DFT results

gas-phase reaction Ti(NHEt)(NMe2)3 → Ti(NH2)(NMe2)3 + C2H4 by ωB97M-V//PBE0-D3(BJ) (remark: not checked against measurements) => reaction enthalpy at 298 K 68.6 kJ/mol, Gibbs energy of reaction at 298 K and 1 bar 19 kJ/mol, Gibbs energy of reaction at 500 K and 1 bar -18 kJ/mol, Gibbs energy of reaction at 700 K and 1 bar -55 kJ/mol
low-cristobalite SiO$_2$ (101) facet terminated by single silanols at 4.9/nm², N atom (in C8H23HfN4; bonded to N, 2 C and Hf) of the adsorbed product of the step O-Hf(NEtMe)3* + Me2NNH2 → O-Hf(NEtMe)2(NHNMe2)* + HNEtMe (earlier: Hf(NEtMe)4 binds at O-H and loses NEtMe as HNEtMe), adsorbate coverage of 0.61 per nm² by r2SCAN on r2SCAN+rVV10 geometries (remark: the product may have lower forms) => Bader charge of N (ground state) -0.86 e, Bader charge of N (with the core hole, counting its charge) -0.91 e, adsorbate's gain of Bader electrons with the core hole (which overstates the charge transfer) 0.12
gas-phase reaction Zr(CH2Ph)Cl3 → ZrCl3 + CH2Ph by r2SCAN-D4//PBE0-D3(BJ) (remark: not checked against measurements) => bond dissociation enthalpy at 298 K 245.5 kJ/mol
gas-phase reaction WOCl4 → WCl4 + O by a collision-limit estimate on PBE0-D3(BJ) (remark: not checked against measurements) => log10 of an upper bound on the high-pressure rate constant in s⁻¹ (200 °C) -44.8, log10 of an upper bound on the high-pressure rate constant in s⁻¹ (300 °C) -34.0, log10 of an upper bound on the high-pressure rate constant in s⁻¹ (400 °C) -26.3
magnesium monoxide, Y dopant on a Mg site, q = +1, defect density 1×10²⁰ cm⁻³, RTA at 300 K, without phonon-carrier scattering by PBEsol (partly with r2SCAN force constants) + T-matrix and Boltzmann transport (remark: the same calculation in r2SCAN missed its lab check on dopants that give free carriers; the defect's scattering is probably a little low) => phonon frequency (below which 50% of the heat is carried) 6.1 THz, phonon mean free path (below which 50% of the heat is carried) 25 nm
amorphous InGaZnO4 of low density (4.75 g/cm³), O atom (neighbours Zn at 1.85 Å (which has 3 O), Ga at 1.90 Å (4 O), In at 2.12 Å (3 O); 2.68 Å from the defect) at an O vacancy (charge 0; the missing O was bonded to 2 In and 1 Zn; nearest metals In at 2.1 Å, In at 2.2 Å, Zn at 2.5 Å, Zn at 2.8 Å and Zn at 3.6 Å), 1 eV broadening, energy scale calibrated to ZnO's measured peak by r2SCAN with a full core hole (remark: such values missed their lab check; a learned potential made the glass) => onset of the O K-edge absorption (where the cross-section reaches 0.25 Mb) 531.47 eV, centroid of the O K-edge absorption (over 528 to 548 eV) 538.51 eV, peak energy of the O K-edge absorption (1st of 4 peaks) 534.9 eV, peak energy of the O K-edge absorption (2nd of 4 peaks) 538.2 eV, peak energy of the O K-edge absorption (3rd of 4 peaks) 541.5 eV, peak energy of the O K-edge absorption (4th of 4 peaks) 545.4 eV
the (112) twin boundary in β-Ga2O3 by DFT (PBEsol) (remark: not checked against measurements) => grain boundary energy 1.293 J/m²
gaseous NbI5, name: niobium pentaiodide by PBE0-D3(BJ)//ωB97X-D3(BJ) (remark: not checked against measurements; probably a little low, as the bonds to iodine come out too short) => vertical electron affinity 3.19 eV, anion vertical detachment energy 3.40 eV
Rh atom occupying an W site in amorphous W$_2$C, mean of the per-site values by r2SCAN meta-GGA (remark: not checked against measurements; a learned potential made the glass) => substitution energy (against bulk Rh and bulk W) -0.08 eV
0.5 ML O(3-fold hollow)/Mo(110)-(2×1), O atom (bonded to H and C; donating an H bond to O) of intact adsorbed acetic acid, adsorbate coverage of 0.89 per nm² by r2SCAN ΔSCF on r2SCAN+rVV10 geometries => core-level O 1s binding energy (from the Fermi level, calibrated to one measured line) 533.47 eV
coherent epitaxial W film on Zn(0001), 1 ML by r2SCAN+rVV10 => work function 5.69 eV, shortest distance from the first layer to substrate Zn 2.77 Å, Bader charge per atom of the first layer 0.00 e, magnitude of the top layer's Hirshfeld spin moment per atom 0.00 μB, top layer's d-band centre relative to the Fermi level -0.21 eV
TiBr$_4$(s), molecular crystal, space group Pa-3, 8 formula units per primitive cell by rev-vdW-DF2 (remark: this method missed its lab check on differences between like compounds) => change in zero-point energy on sublimation -1.3 kJ/mol